DFT results

Calculations on the Fe₂Pd₃Au (110) surface (space group P4/mmm) (film 3.9 angstroms in thickness) with PBEsol+DMFT yield a largest long-lived d-shell local moment in the paramagnetic state of 2.984 Bohr magnetons and a maximum instantaneous local moment of a d shell of 3.065 Bohr magnetons.
Calculations on a neutral vacant Ta site in Hf₃Ta₂NbC₆ (space group P1̄) (24 atoms/cell) with PBEsol+DMFT yield a largest long-lived d-shell local moment in the paramagnetic state of 0.056 Bohr magnetons and a maximum instantaneous local moment of a d shell of 1.636 Bohr magnetons.
Calculations on Li replacing Ga (11-fold site) in TiIrGa₅ (space group P4/mmm) (substituted fraction x = 1/20) with PBEsol+DMFT yield a largest long-lived d-shell local moment in the paramagnetic state of 0.120 Bohr magnetons and a maximum instantaneous local moment of a d shell of 1.655 Bohr magnetons.
With PBEsol+DMFT, we obtain for Fe replacing Pt in ZrPtIn₅ (space group P4/mmm) (substituted fraction x = 1/4) a largest long-lived d-shell local moment in the paramagnetic state of 0.664 Bohr magnetons and a maximum instantaneous local moment of a d shell of 1.898 Bohr magnetons.
Calculations on neutral antisite Mn on the S sublattice (next to 3 Mn) in Mn₃PtS₈ (space group R3̄m) (24 atoms/cell) with PBEsol+DMFT (remark: doubtful: a label or description may not fit the structure that was computed) yield a largest long-lived d-shell local moment in the paramagnetic state of 4.129 Bohr magnetons and a maximum instantaneous local moment of a d shell of 4.241 Bohr magnetons.
Calculations on neutral antisite Ge on the Ti sublattice in TiNi₆Ge (space group P4/mmm) (32 atoms/cell) with PBEsol+DMFT yield a largest long-lived d-shell local moment in the paramagnetic state of 0.067 Bohr magnetons and a maximum instantaneous local moment of a d shell of 1.597 Bohr magnetons.
Calculations on Mo12SnPb3 (space group Fm-3) with PBEsol+DMFT yield a largest long-lived d-shell local moment in the paramagnetic state of 0.000 Bohr magnetons, a maximum instantaneous local moment of a d shell of 1.779 Bohr magnetons and a quasiparticle mass enhancement of 1.131.
With PBEsol+DMFT, we obtain for CoVS3 (space group P21/m) a largest long-lived d-shell local moment in the paramagnetic state of 0.450 Bohr magnetons and a maximum instantaneous local moment of a d shell of 1.869 Bohr magnetons.
Calculations on the AuCrTe₂ (112̄0) surface (space group R3̄m) (film 5.9 angstroms in thickness) with PBEsol+DMFT yield a largest long-lived d-shell local moment in the paramagnetic state of 3.988 Bohr magnetons and a maximum instantaneous local moment of a d shell of 4.123 Bohr magnetons.
Calculations on Se replacing Cl (site 1 of 3) in CsCaMnCl₆ (space group C2) (substituted fraction x = 1/18) with PBEsol+DMFT yield a largest long-lived d-shell local moment in the paramagnetic state of 4.765 Bohr magnetons and a maximum instantaneous local moment of a d shell of 4.789 Bohr magnetons.
Calculations on Mn substituting for Ta in TaP (space group I41md) (5.56% Mn) with PBEsol+DMFT yield a largest long-lived d-shell local moment in the paramagnetic state of 2.321 Bohr magnetons and a maximum instantaneous local moment of a d shell of 2.974 Bohr magnetons.
With PBEsol+DMFT, we obtain for Hf₂Ru₆C (space group Fm3̄m) a largest long-lived d-shell local moment in the paramagnetic state of 0.099 Bohr magnetons, a maximum instantaneous local moment of a d shell of 1.522 Bohr magnetons and a quasiparticle mass enhancement of 1.149.
With PBEsol+DMFT, we obtain for neutral antisite Mn on the Pt sublattice (site 1 of 4) in Sc₂MnPt₉ (space group P4/mmm) (24 atoms/cell) a largest long-lived d-shell local moment in the paramagnetic state of 3.988 Bohr magnetons and a maximum instantaneous local moment of a d shell of 4.084 Bohr magnetons.
Calculations on S replacing O (site 3 of 4) in beta-gadolinium molybdate (space group P4̄2₁m) (substituted fraction x = 1/24) with PBEsol+DMFT yield a largest long-lived d-shell local moment in the paramagnetic state of 0.047 Bohr magnetons and a maximum instantaneous local moment of a d shell of 1.620 Bohr magnetons.
With PBEsol+DMFT, we obtain for As replacing Ga in B2 CoGa (space group Pm3̄m) (substituted fraction x = 1/16) a largest long-lived d-shell local moment in the paramagnetic state of 0.269 Bohr magnetons and a maximum instantaneous local moment of a d shell of 1.373 Bohr magnetons.
With PBEsol+DMFT, we obtain for Fe replacing Si in CdI2-type silicon disulfide (substituted fraction x = 1/9) a largest long-lived d-shell local moment in the paramagnetic state of 2.169 Bohr magnetons and a maximum instantaneous local moment of a d shell of 2.505 Bohr magnetons.
Calculations on BaRh₂Ga₅ (space group C2/m) with PBEsol+DMFT yield a largest long-lived d-shell local moment in the paramagnetic state of 0.005 Bohr magnetons, a maximum instantaneous local moment of a d shell of 1.144 Bohr magnetons and a quasiparticle mass enhancement of 1.032.
Calculations on a slab cut parallel to the (100) plane of Cr₅Mn (film thickness ~13 Å, {100}-oriented with respect to the parent cubic axes, Ti in place of the outermost Cr) with PBEsol+DMFT yield a largest long-lived d-shell local moment in the paramagnetic state of 0.299 Bohr magnetons, a maximum instantaneous local moment of a d shell of 1.957 Bohr magnetons and a quasiparticle mass enhancement of 1.278.
With PBEsol+DMFT, we obtain for Pd₆AgBi (space group P4/mmm) a largest long-lived d-shell local moment in the paramagnetic state of 0.024 Bohr magnetons, a maximum instantaneous local moment of a d shell of 0.634 Bohr magnetons and a quasiparticle mass enhancement of 1.050.
Calculations on La₂Nb₂O₅S₂ (space group I4/mmm) with PBEsol+DMFT yield a largest long-lived d-shell local moment in the paramagnetic state of 0.320 Bohr magnetons and a maximum instantaneous local moment of a d shell of 1.503 Bohr magnetons.
Calculations on LaCrCl3F3 (space group Fmm2) with PBEsol+DMFT yield a largest long-lived d-shell local moment in the paramagnetic state of 2.974 Bohr magnetons and a maximum instantaneous local moment of a d shell of 3.093 Bohr magnetons.
Calculations on P replacing S (3-fold site) in LiMn₃S₄F₂ (space group P3̄m1) (substituted fraction x = 1/12) with PBEsol+DMFT yield a largest long-lived d-shell local moment in the paramagnetic state of 4.671 Bohr magnetons and a maximum instantaneous local moment of a d shell of 4.702 Bohr magnetons.
Calculations on TiCuAl (space group Imma) with PBEsol+DMFT yield a largest long-lived d-shell local moment in the paramagnetic state of 0.542 Bohr magnetons and a maximum instantaneous local moment of a d shell of 1.723 Bohr magnetons.
Calculations on the (100) surface of RbCrI3 (space group C2/m) (13.6 Å film) with PBEsol+DMFT yield a largest long-lived d-shell local moment in the paramagnetic state of 4.042 Bohr magnetons and a maximum instantaneous local moment of a d shell of 4.102 Bohr magnetons.